Calculated properties

r2SCAN+rVV10 predicts that Rb4Pu3HfSe8 in R-3m has an on-site magnetic moment m_Pu of 5.01 μB and an on-site magnetic moment m_Hf of 0.09 μB.
DFT (r2SCAN) predicts that MnNiZn2 in I4/mmm has an on-site magnetic moment m_Mn of 3.71 μB, an on-site magnetic moment m_Ni of 0.38 μB and an on-site magnetic moment m_Zn of -0.04 μB.